- orthorhombic CaMgAsBr (#25), neutral vacant As site (VAs), 32-atom cell, from the pure elements: DFT (LDA) (remark: doubtful: it includes the strain energy of another functional's geometry) formation enthalpy 3.17 eV
- trigonal CoNi2Si6 (#164), neutral vacant Si site (VSi) (next to 1 Co and 3 Ni), 36-atom cell, from the pure elements: SevenNet-0 (machine-learned potential) formation enthalpy 0.64 eV
- triclinic Ge11Si (#1), neutral antisite Si on the Ge sublattice (SiGe) (site 11 of 11), 24-atom cell, Si-rich: DFT (PBE) formation enthalpy 0.08 eV
- monoclinic HfZr5N6 (#10), neutral O interstitial defect (O_i), 24-atom cell, from the pure elements: DFT (PBE) (remark: doubtful: it includes the strain energy of another functional's geometry) formation enthalpy 0.32 eV
- Se (P3121), neutral Se vacancy, 27-atom cell, from the pure elements: PBE+D3(BJ) formation enthalpy 1.30 eV
- NaBaBi (P31m), neutral Bi vacancy (next to 6 Ba and 3 Na), 27-atom cell, from the pure elements: PET-OMat-S (machine-learned potential) formation enthalpy 2.73 eV
- monoclinic Al3SbP2 (#9), neutral antisite Sb on the Al sublattice (SbAl) (site 1 of 3), 36-atom cell, from the pure elements: PET-OMat-S (machine-learned potential) formation enthalpy 2.19 eV
- tetragonal K3Ta2NbO9 (#123), neutral vacant O site (VO) (site 2 of 4), 30-atom cell, from the pure elements: DFT (PBE) (remark: doubtful: it includes the strain energy of another functional's geometry) formation enthalpy 5.52 eV
- cubic ordered Sn0.125Si0.375Ge0.5 (#215), neutral vacant Sn site (VSn), 32-atom cell, from the pure elements: DFT (LDA) formation enthalpy 2.58 eV
- GaBSb2 (P-4m2), neutral B interstitial, 64-atom cell, from the pure elements: SevenNet-0+D3(BJ) (machine-learned potential) formation enthalpy 2.07 eV
- In2SbAs (P-4m2), neutral Sb vacancy, 32-atom cell, from the pure elements: DFT (PBE) formation enthalpy 2.03 eV
- Pb2SnTiO6 (P4mm), neutral Sn-on-Pb antisite (12-fold site), 30-atom cell, from the pure elements: revTPSS (remark: doubtful: it includes the strain energy of another functional's geometry) formation enthalpy 0.29 eV
- ThCu2H2 (P6/mmm), neutral Cu vacancy, 30-atom cell, from the pure elements: DFT (PBEsol) formation enthalpy 0.81 eV
- tetragonal TiGeO4 (#88), neutral antisite Ti on the Ge sublattice (TiGe), 24-atom cell, from the pure elements: SevenNet-0+D3(BJ) (machine-learned potential) formation enthalpy -4.09 eV
- tetragonal scheelite bismuth vanadium tetraoxide (#88), neutral vacant O site (Va_O), 24-atom cell, from the pure elements: DFT (PBEsol) formation enthalpy 4.26 eV
- InAlAsSb (Pmm2), neutral Sb vacancy, 32-atom cell, from the pure elements: DFT (PBE) (remark: doubtful) formation enthalpy 2.19 eV